First-principles data

compound & system & method & remark & transition level above valence band (0/-1) [eV] & transition level below conduction band (0/-1) [eV] & transition level above valence band (-1/-3) [eV] & transition level below conduction band (-1/-3) [eV] \\
\hline
baddeleyite-type HfO2 & defect pair of a F interstitial defect and a Sn-for-Hf substitution & HSE & Sn_Hf–F_i can rearrange into a lower defect & 1.18 & 4.51 & 4.51 & 1.18 \\